Calculated properties

| Formula | Space group | Case | expt. | Method | Remark | Result |
|---|---|---|---|---|---|---|
| monoclinic HfS₃ | P2₁/m | - | optical gap = 2.8 eV (ZrSe3 type, optical absorption) | DD-PBE0 | - | calculated bandgap energy 1.90 eV |
| 2H-CuAlO2 | P63/mmc | (10-10) surface, 7.4 Å film | - | DFT (PBEsol) | - | EA 3.42 eV |
| CaC2 | P42/mnm | - | CaC2 (triclinic): density = 2.2 g/cm³ (pycnometric) | hybrid DFT (HSE06) | - | unit-cell parameter a 4.408 angstrom; length of lattice vector c 5.349 angstrom; crystallographic density Dx 2.048 g/cm3; average nearest-neighbor distance ⟨dNN⟩ 1.663 angstrom; average distance between Ca and its 2 nearest neighbours 2.493 angstrom |
| rhombohedral NaSr₃PbB₃N₆ | R3̄m | - | - | DFT (r2SCAN) | doubtful: the cell and its end members may not have kept one structure | formation energy referenced to the Im3̄m phases of NaSr₄B₃N₆ and NaPb₄B₃N₆ -8.969 meV atom⁻¹ |